Computed values

Compound & Symmetry & System & Functional & Remark & Total magnetization of the cell [μ_B] & Largest local magnetic moment (spin contribution) [μ_B] \\
\hline
In$_3$PAsSb & #156 & V$_\text{Sb}^{0}$ center, cell size N$_{atoms}$ = 24 & PBEsol & doubtful & 0.432 & 0.043 \\